First-principles data

According to r2SCAN, F in an interstitial site at the (11-21) twin boundary of WC-structured TaN (area per solute atom of 0.66 nm²) (remark: not checked against measurements) has an E_seg at the most stable site, relative to a bulk TaN interstitial site (negative = bound) of -1.11 eV.